Simulation summary

According to DFT-r2SCAN, CoMnPtV in P$\bar{1}$, No. 2 (remark: doubtful) has a net magnetization of 0.70 μB/atom.